Simulation summary

MgNiF5 (space group C2/c) by r²SCAN+U -> net magnetization 0.00 μ_B/atom
BaCl4Cs2 (space group I-42d) by r²SCAN+rVV10 -> theoretical density 3.86 g cm⁻³, energy above the lowest-energy combination of other phases 31 meV/atom, cohesive energy E_c 3.90 eV per atom; vs experimental value: BaCl4Cs2 (I-43d): density 3.75 g/cm³ (Eu-doped)
CsFHg (space group P4/nmm) by r²SCAN -> V/N 29.5 Å³ per atom
AgLaNa2O3 (space group P4/mmm) by r²SCAN+rVV10 -> net magnetization 0.00 μ_B/atom